First-principles data

## GaIrZr4 (I422), neutral vacant zirconium site, 24-atom cell
DFT-r2SCAN results
average outward movement of the atoms coordinating the defect site: -0.057 angstrom
max. displacement of host atoms: 0.986 angstrom

## Ag2MgSe4Sn (C2)
DFT-HSE06 results
strong-absorption onset (α = 10 μm⁻¹): 2.351 eV
power reflection coefficient at 589 nm: 23.97 %
optical constant n at 589 nm: 2.888
optical extinction coefficient at a wavelength of 589 nm: 0.277
optical constant n at 193 nm: 2.484
optical extinction coefficient at a wavelength of 193 nm: 1.380